Within r²SCAN+rVV10, SrAu2SiSe4 [No. 23] is found to have a theoretical density of 6.62 g/cc, an energy relative to the most stable decomposition products of 48 meV atom⁻¹ and an E_coh per atom of 3.92 eV per atom.

Within r²SCAN+rVV10, CsKCu2O2 [Amm2] is found to have a magnetic moment per atom of 0.00 Bohr magnetons per atom.

Cu3Ga3Se4S2 [No. 21] was studied in hybrid DFT (HSE06), where its formation energy from the elements equals -0.66 eV per atom.

Within r²SCAN, with faces that a learned potential relaxed and DFT didn't, LiZnGa [No. 62] is found to have a nanoparticle formation energy ΔEf at a size of 5 nm, using slab models relaxed only with a machine-learned interatomic potential of -0.130 eV per atom.

Within PET-OMAD, quasi-harmonic to first order (on a structure that the potential relaxed and DFT didn't), CaF2 [P-62m] is found to have an average linear thermal expansion coefficient at 300 K (machine-learning potential) of 31.2 ppm/K, a MLIP-predicted mode-averaged Gruneisen parameter at T = 300 K of 2.73, an αa(300 K) from a machine-learned interatomic potential of 20.3 ppm/K, a coefficient of thermal expansion in the b direction at 300 K calculated with a machine learning interatomic potential of 20.3 ppm/K and a thermal expansion coefficient along the c axis at 300 K from a machine-learned potential of 52.9 ppm/K. Experimentally, CaF2 (Fm-3m) has a linear thermal expansion coefficient of 19.5 10⁻⁶/K, a linear thermal expansion coefficient of 18.9 10⁻⁶/K (Kodak Irtran 3) and a linear thermal expansion coefficient of 18.7 10⁻⁶/K. Experimentally, CaF2 (fluorite, Fm-3m) has a Grüneisen parameter of 1.679 (295.5 K).

Ca2PbBr6 [No. 162] was studied in r²SCAN+rVV10, where its formation energy from the elements equals -1.86 eV per atom.

NaCd(SCN)3 [No. 176] was studied in DFT (r2SCAN), where its theoretical density equals 1.74 g/cc, its energy relative to the most stable decomposition products equals 268 meV atom⁻¹ and its E_coh per atom equals 4.46 eV per atom.

Within hybrid DFT (HSE06), ZnSiO3 ilmenite is found to have a calculated Eg (direct) of 6.27 eV.